DFT results

compound	system	theory	remark	result
an O vacancy near the interface of HfO2 on Ga-terminated GaAs(001)	3.5 Å into the amorphous HfO2 from interface 2, the lower cation-terminated (001) face of GaAs against HfO2, at a site bonded to 2 Hf	HISS	one site in one model; one charge is only metastable; includes a wider rearrangement of the stack; the defect moves or rebonds away from this site; a lower structure may be missing; the same calculation in HSE06 missed its lab check	transition level above valence band of GaAs (+2/+1) 2.63 eV; transition level above valence band of GaAs (+2/0) 2.41 eV
V_O+H near the interface of Al2O3 and Ga-terminated GaAs(001)	0.1 Å into the amorphous Al2O3 from interface 1, the upper cation-terminated (001) face of GaAs against Al2O3	HISS	one site in one model; one charge is only metastable; the same calculation in HSE06 missed its lab check	transition level above valence band of GaAs (+1/0) 1.66 eV